First-principles data

RuGe4 (space group No. 152); BEEF-vdW; volume: 18.1 A^3/atom
CaCuAsF (space group P4/nmm), -1% uniaxial strain along [100]; r2SCAN; volume: 16.3 A^3/atom